Simulation summary

WC predicts that Pr2O2Te (space group P-3m1) has a net magnetic moment μ of 0.8 μB/atom.